Computed values

As4Se3S3, sheet by r2SCAN (remark: doubtful: it includes the strain energy of another functional's geometry) -> energy of mixing from As2Se3 and As2S3 as such sheets 1.806 meV/atom